With PBE0@PBE, we obtain for a (010)-oriented surface of AgBr₃Li₂ in C2/m, No. 12 (t_film = 6.0 Å) an electron affinity of 2.64 eV.
Calculations on monoclinic InSe with PET-OMat-S+D3(BJ) (machine-learned potential) yield a volume of 25.2 Å³ per atom.